CoIrNiRuSi8 (space group Pmm2); GGA-PBE (remark: doubtful: it includes the strain energy of another functional's geometry); enthalpy of mixing ΔH_mix from the Pmmm end members RuCo2NiSi8 and RuIr2NiSi8 2.744 meV atom⁻¹